Calculated properties

Task: estimate the r2SCAN+D3(BJ) result for a neutral Ca vacancy (V_Ca) in BrCaO (C2/m, no. 12) (supercell size: 24 atoms).
Answer: net spin moment of the cell 2 μB and largest spin moment on one atom 0.282 μB

Task: estimate the LDA result for a Sb atom occupying a S lattice site (Sb_S) (site 3 of 4) in S8Sn3Ti (P-3m1, no. 164) (substituted fraction x = 1/24) (remark: doubtful: the moment doesn't fit the electron count, so bands are partly filled on this k-mesh).
Answer: net spin moment of the cell 0.702 μB and largest spin moment on one atom 0.104 μB